1. KLaTi2O6 [I-42m]: MS2 (remark: doubtful) directionally averaged hole effective mass (harmonic mean) 1.245 m₀